Simulation summary

Calculations on the TiN(100) surface with one Ti atom 2.2 Å below it replaced by In with rev-vdW-DF2 yield a height of In above the clean surface's top atoms of -2.12 Å, a displacement of In from the lattice site of 0.08 Å, a distance from In to the nearest N of 2.17 Å, a distance from In to the nearest Ti of 2.94 Å, a Bader charge of In of 1.53 e and a largest displacement of a host atom of 0.16 Å.

Calculations on In in place of one Ti atom 2.8 Å below the Si/Ti-terminated C54-TiSi2(131) surface (axes a < b < c) with rev-vdW-DF2 yield a height of In above the clean surface's top atoms of -2.76 Å, a displacement of In from the lattice site of 0.08 Å, a distance from In to the nearest Si of 2.72 Å, a distance from In to the nearest Ti of 3.09 Å, a Bader charge of In of 0.25 e and a largest displacement of a host atom of 0.70 Å.

With rev-vdW-DF2, we obtain for In in place of one Ta atom 3.7 Å below the N-terminated ε-TaN(10-11) surface (remark: metastable, as a structure with a displaced host atom lies lower) a height of In above the clean surface's top atoms of -3.64 Å, a displacement of In from the lattice site of 0.08 Å, a distance from In to the nearest N of 2.23 Å, a distance from In to the nearest Ta of 2.96 Å, a Bader charge of In of 1.42 e and a largest displacement of a host atom of 0.25 Å.